Computed values

| Crystal | Space group | Case | Functional | Remark | Result |
|---|---|---|---|---|---|
| wurtzite AlN | P63mc | Hf on Al's site next to interstitial N, charge +1, spin 1/2, about C1 symmetry, nucleus: Al with 4 N at 1.85 to 1.87 Å, 2.75 Å from the atom with the most spin | DD-PBE0 on HSE06 geometries | - | quadrupole coupling constant CQ(²⁷Al) 8.30 MHz; spin-up minus spin-down electron count in the atom's Voronoi cell 0.026 electrons |
| alpha-alumina | R-3c | Co-for-Al substitution, charge +1, spin 1/2, about C3 symmetry, nucleus: Al with 6 O at 1.84 to 1.98 Å, 2.8 Å from the atom with the most spin, mean of 3 alike | r2SCAN on HSE06 geometries | the sign means little, as η is near 1 | quadrupole coupling constant CQ(²⁷Al) -1.76 MHz |